Formula; Space group; Method; Magnetisation with non-collinear order allowed [T]; net magnetization per magnetic atom after relaxation of the spin directions [μ_B]
Ag₃Fe₃Al₂O₃F₁₂; R32; r²SCAN; 0.00; 0.00